Computed values

Crystal & Space group & System & Theory & Lattice constant a [Å] & Lattice constant c [Å] & Density [g/cm³] & Mean distance to the nearest neighbour [Å] & Shortest distance from Fe to its first shell of neighbours [Å] & Longest distance from Fe to its first shell of neighbours [Å] \\
\hline
Fe2CrCSn & P4/mmm & +3% uniaxial strain along [001] & r2SCAN & 3.896 & 4.183 & 7.701 & 2.138 & 1.948 & 1.948 \\